Computed values

With GGA-PBEsol, we obtain for MnFeNi6 (P4/mmm, tetragonal) (-0.75% biaxial strain parallel to (110)) a density of states within about 0.4 eV of the Fermi level of 0.903 states/eV per atom, a spin polarisation near the Fermi level of -18.50 %, a largest spin moment on one atom of 3.151 μB, an energy relative to the unstrained cell of 1.775 meV/atom and a mean in-plane stress, positive in tension of -3.272 GPa.
Calculations on TaFe2 (P63/mmc) with RPBE yield a density of states within about 0.4 eV of the Fermi level of 1.273 states/eV per atom, a spin polarisation near the Fermi level of -10.95 % and a largest spin moment on one atom of 1.421 μB.
With r²SCAN, we obtain for Hf3Nb3Al2C4 (P3m1, trigonal) a density of states within about 0.4 eV of the Fermi level of 0.310 states/eV per atom.
With GGA-PBE, we obtain for TiNbCuRuAl4 (P-4m2, tetragonal) a density of states within about 0.4 eV of the Fermi level of 0.649 states/eV per atom.